Computed values

| Compound | Space group | System | Theory | Surface formation energy [J m⁻²] |
|---|---|---|---|---|
| Hf2N(001) slab | Pnnm | 4.8 Å film | SevenNet-0 (machine-learned potential) | 1.84 |